DFT results

DFT (PBEsol) predicts that Sn2Cd2NAs3 (No. 5) (remark: without LO-TO splitting) has a highest zone-center phonon frequency of 527 cm⁻¹.
r2SCAN meta-GGA predicts that KLaTl2I6 (R3) (remark: without LO-TO splitting) has a highest zone-center phonon frequency of 127 cm⁻¹.
PET-MAD-S 1.6 (machine-learned potential) predicts that InB3N2Sb2 (No. 115) (remark: without LO-TO splitting) has a highest zone-center phonon frequency of 710 cm⁻¹.
PET-OMat-S (machine-learned potential) gives Al2In2As3Sb (No. 160) (+1% [1-100] uniaxial strain) (remark: without LO-TO splitting) a highest zone-center phonon frequency of 341 cm⁻¹.
DFT (PBEsol) gives Nb2TaGe6 (No. 21) (remark: without LO-TO splitting) a highest zone-center phonon frequency of 266 cm⁻¹.
DFT (PBEsol) predicts that TiMgLi2Se4 (No. 82) (remark: without LO-TO splitting) has a highest zone-center phonon frequency of 345 cm⁻¹.
r2SCAN meta-GGA gives Cu2AgAsS4 (No. 31) (remark: without LO-TO splitting) a highest zone-center phonon frequency of 365 cm⁻¹.
r2SCAN meta-GGA predicts that AgAlTe2 (P-4m2) (remark: without LO-TO splitting) has a highest zone-center phonon frequency of 341 cm⁻¹.
HSE06 hybrid DFT gives Pt2Ge (P63/mmc) (remark: without LO-TO splitting) a highest zone-center phonon frequency of 257 cm⁻¹.
r2SCAN meta-GGA gives Ti3ZrN2 (No. 74) (at 8 gigapascals) (remark: without LO-TO splitting) a highest zone-center phonon frequency of 658 cm⁻¹.
DFT (PBEsol) predicts that molybdenum diphosphide (No. 36) (+2% biaxial strain parallel to (100)) (remark: without LO-TO splitting) has a highest zone-center phonon frequency of 499 cm⁻¹.
PET-OMAD-S (machine-learned potential) gives KHSe (No. 160) (remark: without LO-TO splitting) a highest zone-center phonon frequency of 2247 cm⁻¹.